At the r2SCAN level, a vacant As site paired with a Si dopant on an As site in zinc-blende GaAs (net spin 1 μB at charge +1 and 0 μB at charge 0) (remark: one charge is never the lowest (negative U); one vibration describes it poorly; one charge would lose its carrier to a band; such values missed their lab check) shows an effective phonon energy (charge +1, along the +1/0 configuration coordinate) of 9 meV, a Huang Rhys factor (charge 0, from the geometry of charge +1) of 53, an effective phonon energy (charge 0, along the +1/0 configuration coordinate) of 11 meV and an emission width at 0 K (electron capture at charge +1) of 0.13 eV. At the HSE06 level, a Mg dopant on a Sc site in cubic Sc2O3 in Ia-3, No. 206 (on the Sc site with 6 O neighbours at a mean 2.12 Å, net spin 1 μB at charge 0 and 0 μB at charge -1, in a metastable form at charge 0) (remark: the same atoms are lower as another defect; such values missed their lab check) shows an effective phonon energy (charge 0, along the 0/-1 configuration coordinate) of 40 meV, a relaxation energy (charge -1, from the geometry of charge 0) of 1.44 eV, a Huang Rhys factor (charge -1, from the geometry of charge 0) of 26, an effective phonon energy (charge -1, along the 0/-1 configuration coordinate) of 51 meV and an emission width at 0 K (electron capture at charge 0) of 0.67 eV. At the DD-r2SCAN level, Ga at a substitutional site paired with B at a substitutional site in diamond cubic Si in Fd-3m, No. 227 (net spin 1 μB at charge -1 and 0 μB at charge -2) (remark: the pair isn't bound at some charges; such values missed their lab check) shows an effective phonon energy (charge -1, along the -1/-2 configuration coordinate) of 23 meV, a relaxation energy (charge -2, from the geometry of charge -1) of 0.19 eV, a Huang Rhys factor (charge -2, from the geometry of charge -1) of 5.6, an effective phonon energy (charge -2, along the -1/-2 configuration coordinate) of 34 meV and an emission width at 0 K (electron capture at charge -1) of 0.19 eV. At the HISS level, a Zn dopant on a Zr site in baddeleyite (ZrO2) (net spin 0 μB at charge 0 and 1 μB at charge -1) (remark: one charge is never the lowest (negative U); one vibration describes it poorly; such values missed their lab check) shows an effective phonon energy (charge 0, along the 0/-1 configuration coordinate) of 91 meV and an effective phonon energy (charge -1, along the 0/-1 configuration coordinate) of 30 meV. At the HISS level, a Ge dopant on a Ti site in anatase TiO2 in I41/amd, No. 141 (net spin 1 μB at charge +1 and 0 μB at charge 0) (remark: such values missed their lab check) shows an effective phonon energy (charge +1, along the +1/0 configuration coordinate) of 41 meV, a relaxation energy (charge 0, from the geometry of charge +1) of 1.69 eV, a Huang Rhys factor (charge 0, from the geometry of charge +1) of 33, an effective phonon energy (charge 0, along the +1/0 configuration coordinate) of 47 meV and an emission width at 0 K (electron capture at charge +1) of 0.67 eV.